We ran HSE06 on the (Va_O–Sc_Zr) defect complex in baddeleyite (ZrO2) (0 charge state, spin-1/2, at the O site with 3 Zr neighbors at an average distance of 2.09 Å, near-C1 symmetry) and found that its sum of O atomic spin populations is 0.30 electrons, its sum of Sc atomic spin populations is 0.12 electrons and its sum of Zr atomic spin populations is 0.57 electrons.

When the second intermediate in the aqueous cleavage of the Zr-O bond of Zr(OSiH3)2(OH)-OSiH3 (a cluster model of a silicate of Zr) by H3PO4 (3 further explicit waters, etchant at 1 mol/L, a path on which the metal first binds the new group; at this point: with the bond whole and a new group other than water on the metal) is calculated with B3LYP-D4/C-PCM, the Zr-O bond distance (bond to the leaving group) is 2.325 Å.

When vacancy-mediated Ga diffusion in Ir1 Si1 [Pnma, No. 62] (at a Si lattice site with a paired Si vacancy, cell axes ordered b < a < c) is calculated with r2SCAN (remark: not checked against measurements; activation energies built on it missed their lab check), the migration energy along [010] is 1.17 eV, the upper bound on the barrier to 3D long-range migration, Em is 1.74 eV and the E_saddle,max (solute hops) − E_min (solute–vacancy pair) is 0.81 eV.

When the (H_i–N_O) defect complex in rhombohedral perovskite LaAlO3 (charge 0, C1 symmetry, local vibrational mode: the 2nd highest of 2, a bend or wag of H across its bond to N) is calculated with r2SCAN, the KE(defect H)/KE(mode) is 0.98 and the tilt of the defect H atom's oscillation direction away from the c-axis is 56 °.

We ran rev-vdW-DF2 on an adlayer of CO on Rh(100) (1.16 nm² cell) (remark: a forced packing, past saturation) and found that its work function at a coverage of 15.5 per nm² is 7.06 eV and its q_Bader per adsorbate (average, 15.5 nm⁻²) is -0.13 e.

When a superlattice of alternating (110) layers of perovskite BaTiO3 and BaSnO3 (2 and 2 cation planes in turn, stress-free, space group Pma2, pseudocubic axes a ≤ b) is calculated with r2SCAN+rVV10 (remark: this method missed its lab check; the cell is polar, so this may be a frozen ferroelectric's response), the soft-mode frequency (E ∥ a) is 79 cm-1, the ω_soft (E ∥ b) is 79 cm-1, the frequency of the c-polarised soft phonon is 142 cm-1, the ratio of the soft-mode dielectric strength to the ionic permittivity along a is 0.16, the soft-mode fraction of the ionic dielectric constant along b is 0.16 and the proportion of the ionic dielectric response along c arising from the soft phonon is 0.18.

We ran PBEsol on rescaled r2SCAN geometries on the C-C pair (C off-centre on a vacant Ni site) in NiSi [Pnma] (MnP type structure, 96-site supercell, 3.23 Å apart, on lattice sites 3.34 Å apart, sharing 1 host neighbour, each C beside 4 Si and 1 Ni) (remark: not checked against measurements; may include binding to the vacancy beside C; the interaction reaches far, so further shells and periodic images may matter) and found that its E_bind (> 0 attractive, < 0 repulsive) is -0.100 eV.

When a C atom (in C6H12NSi2; bonded to 3 H and Si; C-Si 1.87 Å; one of 2 alike) of reacted SiMe3(NHSiMe3) (split into C6H12NSi2 (on Ti) and 7 × H (on Ti)) on bare Ti(0001) (coverage 0.84 per nm²) is calculated with RPBE ΔSCF on r2SCAN+rVV10 geometries (remark: its lab check passed, but had no case like this; other products may be lower; the hole is probably overscreened in this small cell; a charge-transfer final state, so the main line may lie higher), the C 1s binding energy (referenced to the Fermi level, calibrated to one measured line) is 284.48 eV.